compound; symmetry; system; method; remark; result
α-Al2O3; R-3c; Mn on Al's site, charge +1, spin 3/2, about C3 symmetry, nucleus: O with 3 Al at 1.88 to 2.02 Å and 1 Mn at 1.92 Å, 1.92 Å from the atom with the most spin, mean of 3 alike; DD-PBE0 on HSE06 geometries; the sign means little, as η is near 1; ¹⁷O NQCC -3.49 MHz
tetragonal (P42/nmc) phase of ZrO₂ doped with Y on 12.5% of cation sites, with 3.12% of the O sites vacant for charge compensation; -; clamped to the polar phase's (001) plane at -2% biaxial strain, in its own lowest orientation, one quasi-random Zr28Y4O62 cell; r2SCAN meta-GGA; not checked against measurements; orientationally averaged ε∞ 4.92
pristine Mo(110); -; "surface Mo atom (bonded to 10 Mo, and to Cl of the adsorbate; level with the adsorbate-free surface's top heavy atom; one of 6 alike) beside reacted SiMeCl3 (split into CH3Si (on Mo) and 3 × Cl (on Mo)), coverage 0.89 per nm²"; r2SCAN+rVV10; other products may be lower; "shortest Mo-Mo bond distance 2.64 Å; max. Mo-Mo bond distance 3.16 Å; molybdenum–chlorine bond distance to the adsorbate 2.55 Å"
wurtzite GaN with Mg on 12.5% of the cation sites and W on 4.17% of the cation sites; -; stress-free, one quasi-random Ga40Mg6W2N48 cell, single domain; DFT (PBEsol); not checked against measurements; "piezoelectric coefficient e33 0.94 C/m2; piezoelectric coefficient e31 -0.42 C/m2; piezoelectric coefficient e15 -0.26 C/m2; e31,f piezoelectric coefficient of a substrate-clamped film -0.71 C/m2"
amorphous In-Zn oxide (In:Zn = 2:1); -; "O atom (neighbours Zn at 2.07 Å (which has 4 O), In at 2.10 Å (3 O), In at 2.13 Å (5 O), In at 2.27 Å (6 O); 4.04 Å from the defect) at an O vacancy holding one H (charge 0; as H on metal; the missing O was bonded to 3 In; nearest metals In at 2.1 Å, In at 2.2 Å, In at 2.8 Å, In at 2.9 Å and In at 3.5 Å)"; LAK on r2SCAN geometries; "a learned potential made the glass; the structure isn't a minimum in HSE06; this form is never the stable one in HSE06"; "atomic s spin population ρs in the PAW sphere 0.007 electrons; p contribution to the atom's net spin in its projector augmented-wave (PAW) sphere 0.094 electrons"
a 6-layer stack of MoS2 in AbA CaC BcB CaC AbA BcB stacking; -; sites lettered from the bottom, anions in capitals; rev-vdW-DF2; "not checked against measurements; this method probably binds layers somewhat too strongly"; interlayer binding energy per van der Waals gap 22.66 meV/Å²
aqueous conversion of [ReO3(C4H5O6)(H2O)] (distorted octahedral, singlet, ligand bound by 1 alcohol O and 1 carboxyl O, protonated at alcohol O and carboxyl O ×2) to [ReO3(C4H5O6)] (trigonal bipyramidal, singlet, ligand bound by 1 alcohol O and 1 alcohol OH, protonated at carboxyl O ×2 and coordinated alcohol O); -; "balanced by liquid water; ligand, in any protonation state: L-tartrate"; PBE0-D3(BJ)/SMD//B3LYP-D4 with no outer waters; not checked against measurements; change in standard Gibbs free energy at 25 °C -7.8 kJ mol⁻¹
cubic Sc2O3; Ia-3; Al on Sc's site, charge -1, C1 but nearly S6 symmetry, atom: the defect's Al, with 6 O as neighbours; r2SCAN meta-GGA; -; "highest single-atom vibrational wavenumber with all other atoms frozen 413 cm⁻¹; middle principal Einstein frequency of the atom with the rest of the lattice held fixed 373 cm⁻¹; lowest vibrational wavenumber from the single-atom partial Hessian (all other atoms frozen) 338 cm⁻¹"
HfZrO₄; Pc; N_O-C_O complex, polar orthorhombic phase, Hf and Zr in alternate (001) planes, charge +3, at a 4-fold site of O and a 3-fold site of O, C1 symmetry, local vibrational mode: the 2nd highest of 3, mainly a stretch of O-C; RPBE at r2SCAN's lattice; "its lab check passed, but had no case like this; the structure may be metastable in r2SCAN"; harmonic frequency ω 1023 cm⁻¹
the reaction Hf(NH3)CpCl3* → Hf(HCl)(NH2)CpCl2* on Hf/N-terminated HfN(100); -; -; rev-vdW-DF2; "this method missed its lab check; an adsorbate's ring lies on the surface, and has nearly left its metal; the barrier may be far too high, as the path may not begin at the reactant's lowest pose; a reactant or product has no intact minimum; further bonds break past the saddle"; energy barrier for the surface reaction from the adsorbed initial state 2.05 eV
one Ir atom adsorbed on the Al(111) slab with an applied equibiaxial tensile strain of 3%; -; -; transition-state theory on RPBE; "not checked against measurements; the adatom is metastable, as it's lower once it enters or rearranges the surface; it's partly embedded in the top layer; the prefactor is assumed, and may be tenfold off; only a scale, as the barrier is under 3 kT"; "atomic exchange rate per path, adatom with surface atom, at 25 °C 4e+12 s⁻¹; atomic exchange rate per path, adatom with surface atom, at 100 °C 5.5e+12 s⁻¹; atomic exchange rate per path, adatom with surface atom, at 250 °C 8.5e+12 s⁻¹; atomic exchange rate per path, adatom with surface atom, at 400 °C 1.2e+13 s⁻¹"
the gas-phase dissociative ionization e⁻ + Pt(MeCp)HMe2 → Pt(MeCp)Me2 + H⁺ + 2 e⁻; -; -; PBE0-D3(BJ)//ωB97X-D3(BJ); not checked against measurements; thermodynamic threshold (T = 0 K) 16.41 eV
m-ZrO₂; -; Se_O center, charge +3, spin 1/2, on the O site with 3 Zr at a mean 2.09 Å, about C1 symmetry, nucleus: Zr with 6 O at 2.03 to 2.33 Å and 1 Se at 2.98 Å, 2.98 Å from the atom with the most spin; DD-PBE0 on HSE06 geometries; "this charge is never the stable one; the isotropic part lacks core polarization"; axial hyperfine parameter b of ⁹¹Zr (defined by A∥ = a + 2b) -5.33 MHz
the reaction CH3NCH* → CH3NC* + H* on Ni(111); -; -; harmonic transition-state theory on optB88-vdW//rev-vdW-DF2; the same calculation in rev-vdW-DF2 missed its lab check on barriers; "log10 of the forward rate constant in s⁻¹ at 200 °C 6.6; log10 of the forward rate constant in s⁻¹ at 300 °C 7.9; log10 of the forward rate constant in s⁻¹ at 400 °C 8.8; log10(k_rev/s⁻¹) at 300 °C, per site at unit coverages 3.6"
gaseous CF3OCF3; -; name: bis(trifluoromethyl) ether; binary-encounter-Bethe (BEB) theory on G0W0 levels//ωB97X-D3(BJ); not checked against measurements; electron energy at the ionization cross section maximum 122 eV
hexagonal Re; P6₃/mmc; K_Re center; PBEsol on r2SCAN geometries; "not checked against measurements; may not be converged with the cell's size"; solution energy of K relative to bulk K 7.75 eV
elementary step Al(CH₃)₃* → Al(CH₃)₂* + CH₃* over the Al termination of Al₃Ti(110) in the presence of preadsorbed bromine (8.6 atoms/nm²); -; 1.4 nm² cell; r2SCAN+rVV10//rev-vdW-DF2; "the same calculation in rev-vdW-DF2 missed its lab check on clean surfaces' barriers; the surface itself rearranges; the layer rearranges into a lower form than its reference; an adsorbed state may be short-lived; it may split as it lands; the layer has a lower arrangement that the search missed; counts from the reactant's rearranged layer; the top may be too high, as its layer is in a higher form than the reactant's; may include a further rebuilding of the surface"; energy barrier for the surface reaction from the adsorbed initial state 0.76 eV
rutile SnO₂; -; Cr_Sn center, in its lowest form at each charge; HSE06 hybrid DFT; "the supercell may bias an open shell's anisotropy; not checked against measurements"; "(0/-1) charge transition level above the VBM at -1.5% hydrostatic volume change 1.774 eV; (0/-1) charge transition level above the VBM at +1.5% hydrostatic volume change 1.599 eV; CTL (0/-1) referenced to the valence band edge, -2% in-plane biaxial strain on (001) 1.855 eV; CTL (0/-1) referenced to the valence band edge, +2% in-plane biaxial strain on (001) 1.546 eV; Fermi level above EV at which the stable charge state changes between 0 and -1, at -1% strain under uniaxial stress along [100] 1.703 eV; Fermi level above EV at which the stable charge state changes between 0 and -1, at +1% strain under uniaxial stress along [100] 1.671 eV"
hexagonal Ti₅Si₃; P6₃/mcm; Ga_Si center, rich limits set by the pure elements or spontaneous vacancies, ignoring other compounds; r2SCAN meta-GGA; not checked against measurements; "dissolution energy of Ga from bulk Ga (Ti-rich) -1.35 eV; dissolution energy of Ga from bulk Ga (Si-rich) 0.82 eV"
uncovered (110) surface of TiO₂ with the rutile structure; -; ordered monolayer of the carboxylic acid C19H38O2 (R-COOH → RCOO* + H*, R = octadecyl, H* on a surface anion); BEEF-vdW on rev-vdW-DF2 geometries; "not checked against measurements; sensitive to the slab's thickness; a small difference, which magnifies errors; at one density or more, not every molecule is bonded to the surface; at one density or more, protons moved, so the layer isn't quite the equation's product"; differential reaction energy per molecule from 3.49 to 5.23 molecules/nm² (negative = favorable) -1.6 eV
amorphous indium-zinc oxide (5:1 In:Zn); -; O atom (bonded to 4 In at 2.12 to 2.25 Å), defect-free, quenched sample 5; HSE06 on r2SCAN geometries; "such values missed their lab check; a learned potential made the glass"; ¹⁷O quadrupole coupling C_Q (eQV_zz/h) 2.47 MHz
gaseous MnO2F; -; name: fluorodioxomanganese; G0W0@ωB97X-D3(BJ)//ωB97X-D3(BJ); "not checked against measurements; a ground state's spin is unsure"; "electron binding energy of occupied level 1, numbered downward from the highest with degenerate levels taken together 11.8 eV; electron binding energy of occupied level 2, numbered downward from the highest with degenerate levels taken together 12.5 eV; electron binding energy of occupied level 3, numbered downward from the highest with degenerate levels taken together 12.8 eV; electron binding energy of occupied level 4, numbered downward from the highest with degenerate levels taken together 13.1 eV; electron binding energy of occupied level 5, numbered downward from the highest with degenerate levels taken together 13.9 eV; electron binding energy of occupied level 6, numbered downward from the highest with degenerate levels taken together 14.2 eV"
transition state of the first step in aqueous-phase Ta-O cleavage of the Ta₂O₅ model compound TaO(OH)₂-OTaO(OH)₂ by F⁻; -; "2 further explicit waters, etchant at 1 mol/L, a path on which the metal first binds the new group; at this point: Ta-F forms"; B3LYP-D4/C-PCM; -; "internuclear distance of the scissile Ta–O bond to the leaving group 1.884 Å; imaginary frequency magnitude 74 cm⁻¹; incipient Ta–F bond length 2.915 Å; ∠(forming bond, bond to LG) 76 degrees"
CuAu-I ordered In0.5Ga0.5As; P-4m2, No. 115; technetium on the gallium site, In and Ga in alternate (001) planes (the real alloy is mostly random), charge 0, atom: As with 1 Tc at 2.40 Å, 1 Ga at 2.50 Å and 2 In at 2.65 Å, 2.4 Å from the defect; HSE06 ΔSCF on r2SCAN geometries; "such values missed their lab check; one k-point can split like atoms by about 0.3 eV"; ΔEB(As 3d) relative to the perfect crystal -0.11 eV